Computed values

- isolated neutral Re–Os atom pair, lowest-energy electronic solution found, classical scattering integral over the repulsive part of the pair potential, energy as E_CM: scalar-relativistic PBE0 (remark: not checked against measurements) momentum-transfer cross section at 100 eV 5.08 Å², momentum-transfer cross section at 300 eV 3.53 Å², momentum-transfer cross section at 1000 eV 2.17 Å², momentum-transfer cross section at 3000 eV 1.29 Å²